Within DFT-PBE, the (001) surface of PdAl (P213) (4.9 Å film) is found to have a mean distance to the nearest neighbour of 2.540 Å, a distance between the film's outermost nuclei of 3.114 Å and a shortest distance between two atoms of 2.528 Å.
The (100) face of tetragonal CoFeNi (#107) (film thickness 6.1 Å) was studied in DFT-PBEsol, where its mean distance to the nearest neighbour equals 2.371 Å, its distance between the film's outermost nuclei equals 4.751 Å and its shortest distance between two atoms equals 2.320 Å.